ZrNb$_{2}$SiC (space group Cmcm, #63) | DFT (r2SCAN) | heat of formation: -0.76 eV per atom
orthorhombic lead(II) oxide | optB86b-vdW | magnetization M: 0.00 μB/atom
WMo$_{2}$(001) surface (space group Fmmm, #69) | RPBE | RPBE molecular adsorption energy of CO: -1.53 eV
Mg$_{14}$AlSb (space group P$\bar{6}$m2, #187) | DFT (r2SCAN) | mass density: 2.30 g/cm3 | decomposition energy ΔE$_{d}$ (compound minus competing phases): 59 meV per atom | cohesive energy E$_{c}$: 1.90 eV per atom | electronic DOS g(E$_{F}$): 0.34 per eV per atom
Fe$_{5}$Pt$_{4}$(109) surface (space group I4/mmm, #139) | DFT (r2SCAN) (remark: on (109), next to Fe) | r2SCAN H$_{2}$S* dissociation barrier: 0.19 eV | r2SCAN energy of H$_{2}$S fragments coadsorbed on neighboring sites: -1.90 eV | energy of the H$_{2}$S dissociation transition state with the r2SCAN functional: -0.439 eV
NbAl$_{2}$ (space group P6$_{3}$/mmc, #194) | DFT (r2SCAN) | heat of formation: -0.36 eV per atom
IrZn3 (space group I4/mmm) | DFT (r2SCAN) | V/N: 13.6 Å^3/atom
Sc2Ti2N3 (space group R-3m) | DFT (r2SCAN) | mass density: 4.57 g/cm3 | cohesive energy E$_{c}$: 6.37 eV per atom | electronic DOS g(E$_{F}$): 0.383 per eV per atom
Ta2Te3 (space group C2/m) | r2SCAN+rVV10 | energy cost of exfoliation per unit area (ΔE$_{exf}$): 21.3 meV/Å^2 | exfoliation energy excluding the vdW contribution: 5.05 meV/Å^2
Sr$_{8}$Mn$_{3}$N$_{8}$ (space group C2/m, #12) | r2SCAN+U | mass density: 4.44 g/cm3 | decomposition energy ΔE$_{d}$ (compound minus competing phases): -4 meV per atom | electronic DOS g(E$_{F}$): 0.21 per eV per atom
Sr$_{3}$MoO$_{6}$(01$\bar{1}$2) surface (space group R$\bar{3}$, #148) | DFT (r2SCAN) | specific surface energy: 0.88 J/m²
Al$_{4}$SnC$_{4}$(0001) surface (space group P6$_{3}$mc, #186) | DFT (r2SCAN) | specific surface energy: 1.21 J/m²
Mg2Sn2AsP3 (space group C2), Fe on Sn's site | the study of a defect (r2SCAN+rVV10, against HSE06's band edges) | formation energy of the defect with the Fermi level at mid-gap, under growth conditions that favour it: 2.43 eV | defect formation energy E$_{f}$ (most stable site, E$_{F}$ at mid-gap, growth conditions favoring the defect): 2.43 eV
BaLu2O4 (space group Cmcm) | DFT (r2SCAN) | calculated minimum vertical gap between the valence and conduction bands: 3.25 eV
TiV$_{4}$W (space group F$\bar{4}$3m, #216) | DFT (r2SCAN) | V/N: 14.3 Å^3/atom
V3AlH3 (space group Pm-3n) | DFT (r2SCAN) | mass density: 4.89 g/cm3 | decomposition energy ΔE$_{d}$ (compound minus competing phases): -5 meV per atom | cohesive energy E$_{c}$: 3.81 eV per atom | electronic DOS g(E$_{F}$): 0.33 per eV per atom